First-principles data

Compound & Symmetry & Theory & Volume [Å³/atom] \\
\hline
trigonal TiSTe & P$\bar{3}$m1 & LDA & 20.6 \\